the reaction cyclo[CH(SiH3)CHCHCHCH]* → (Cp)* + SiH3* on Ni/Si-terminated NiSi(111)
functional: optB88-vdW//rev-vdW-DF2
remark: the same calculation in rev-vdW-DF2 missed its lab check; a much lower path may exist; the saddle is mainly another motion than the bond's breaking
activation energy from the adsorbed reactant: 1.63 eV
transition-state energy relative to the gas-phase reactant: -0.11 eV